Computed values

* Fe₅B₂Si [I4/mcm, #140], at 9 GPa: PBEsol+DMFT maximum long-time d-shell magnetic moment in the paramagnetic phase 0.774 μB, largest instantaneous d-shell magnetic moment 1.865 μB, quasiparticle mass enhancement factor m*/mb 2.031
* CoPSe₄ [C2/m, #12]: PBEsol+DMFT maximum long-time d-shell magnetic moment in the paramagnetic phase 0.070 μB, largest instantaneous d-shell magnetic moment 1.331 μB